the aqueous conversion of [Zr(C6H4NO2)(OH)(H2O)5]²⁺ (dodecahedral, singlet, ligand bound by 1 carboxyl O and 1 ring N) to [Zr(C6H5NO2)(OH)2(H2O)4]²⁺ (capped octahedral, singlet, ligand bound by 1 carboxyl O, protonated at ring N), balanced by liquid water; ligand, in any protonation state: picolinate by r2SCAN-D4/SMD//B3LYP-D4 with no outer waters (remark: not checked against measurements) → ΔG⦵ at 25 °C 8.6 kJ mol⁻¹